Simulation summary

Q: What does HSE06 give for a Zn$_\text{Si}$ center in quartz (silica) (space group P3$_2$21) (minimum-energy configuration at every charge state) (remark: the supercell may bias an open shell's anisotropy; it may have changed its form; not checked against measurements)?
A: The ΔE$_{form}$ (+2% biaxial strain, (001) plane, q = -1, E$_F$ at VBM) is -187 meV.

Q: What does LAK on r²SCAN geometries give for an In atom (bonded to 4 O at 2.01 to 2.10 Å) in a-InGaZnO (In:Ga:Zn = 2:2:1) (undefected host, quenched structure no. 2) (remark: such values missed their lab check, which had only other elements; a learned potential made the glass)?
A: The C_Q(¹¹⁵In) is 239 MHz.

Task: estimate the rev-vdW-DF2 result for the transition state for diffusion of S into the Al-terminated θ-CuAl2(001) surface (1.4 S atoms/nm², between its most stable site on the surface and that 2.15 to 5 Å deep).
Answer: max. host atom displacement 1.13 angstrom and host deformation energy 2.45 eV

Q: What does RPBE//r²SCAN+rVV10 give for the removal of one surface atom as SiF4(g) on rearranged form of amorphous Si3N4 with F and NH, after replacing 3.4 N per nm² by 3 F each (cell area 1.16 nm²) (remark: not checked against measurements; a rebuilt layer, which a real surface needn't reach; an upper bound; one patch of a glass that a learned potential made)?
A: The energy of removal at the most favourable site found, using surface ligands where any are needed is 2.59 eV.

Task: estimate the rev-vdW-DF2//r²SCAN+rVV10 result for SiHCl3 adsorbed on Si(100)-(2×1), with one NH2 and one H on each dimer, and every NH2 on the same side of the row (coverage 0.85 per nm², intact) (remark: not checked against measurements; distant slab atoms move, so it may depend on the cell's size).
Answer: adsorption energy, defined as E(adsorbate/surface) − E(surface) − E(free adsorbate) -0.44 eV

Task: estimate the r²SCAN result for aluminum (Al) (space group Fm$\bar{3}$m) (relaxed shear on the (111) plane in the [11$\bar{2}$] direction at a fixed hydrostatic pressure of −2 GPa, stress and strain measured from equilibrium at that pressure).
Answer: minimum phonon frequency over q-points commensurate with a small supercell at a shear strain of 10.5% (excluding acoustic modes at Γ, imaginary given as negative) 2.51 THz and minimum phonon frequency over q-points commensurate with a small supercell at a shear strain of 14% (excluding acoustic modes at Γ, imaginary given as negative) 1.21 THz

Q: What does ωB97M-V/SMD//B3LYP-D4 give for the first intermediate in the aqueous cleavage of the Si-N bond of Si(OSiH3)2(OH)-NHSiH3 (a cluster model of silicon oxynitride) by HF (3 further explicit waters, etchant at 1 mol/L, associative path; at this point: adduct)?
A: The Wiberg bond order (WBO) of the silicon–nitrogen bond to the leaving group is 0.71, the q$_{IAO}$(central Si) is 1.86 e, the q$_{IAO}$(leaving N) is -1.17 e and the WBI(Si–F, new bond) is 0.48.

Q: What does HSE06 on r²SCAN geometries give for an O atom (bonded to 1 In and 2 Ga; 3.66 Å from the defect) at an O vacancy holding one H (charge -1; as H on metal; the missing O was bonded to 1 In, 1 Ga and 1 Zn; nearest metals In at 2.2 Å, In at 2.6 Å, Ga at 3.3 Å, Zn at 3.6 Å and Ga at 3.8 Å) in a-InGaZnO (In:Ga:Zn = 2:1:1) (remark: such values missed their lab check; a learned potential made the glass; it may ionize in a larger cell; metals trap two of the electrons, and in HSE06 such forms are almost never as stable as charge +1; includes a lasting rearrangement of the glass)?
A: The ¹⁷O NMR quadrupolar coupling parameter C_Q is 5.73 MHz.